| Crystal | Space group | System | Functional | Remark | Result |
|---|---|---|---|---|---|
| AlNiSc2 | Pmm2 | - | HSE06 | - | density of states within about 0.2 eV of the Fermi energy 0.324 states/eV per atom; average Fermi velocity 5.112 10⁵ m/s; modulus of rigidity (Hill average) 46.78 GPa; modulus of elasticity (Hill average) 117.5 GPa; Poisson's ratio (Hill) 0.256; longitudinal wave velocity of the polycrystalline aggregate 5.917 km/s |
| Y4AsBiSb2 | Cmmm | -3.6% (001) biaxial strain, out-of-plane dimension fixed | r2SCAN | - | density of states within about 0.2 eV of the Fermi energy 0.123 states/eV per atom; elastic strain energy 40.74 meV/atom; mean in-plane stress σ∥ (positive = tensile) -6.768 GPa |
| CdZnOS | Cc | - | PBEsol | - | formation energy from the elements -0.9 eV atom⁻¹ |
| trigonal BaSi2 | P-3m1 | biaxially strained by -0.75% in the (0001) plane | PBEsol | - | basal-plane ρλ 19.45 10⁻¹⁶ Ω m²; bulk resistivity × MFP, c direction 25.57 10⁻¹⁶ Ω m²; elastic strain energy 1.171 meV/atom; mean in-plane stress σ∥ (positive = tensile) -1.047 GPa |
| Rh3Pd3Zn3In2Ga | Cmm2 | - | PET-OMat-S (machine-learned potential) | - | Debye temperature (elastic) 279.6 K |
| ZnSc2ZrN4 | I-4 | - | PBEsol0 | - | calculated energy gap 4.4 eV |
| Mo2AgScO8 | I-4m2 | at a pressure of 7.5 GPa | PBEsol | without LO-TO splitting | highest-frequency Γ mode without LO–TO splitting 967 cm⁻¹ |
| CdSrCs2Cl6 | Fm-3m | - | mBEEF | doubtful | hole effective mass mh* harmonically averaged over directions 2.168 m_0 |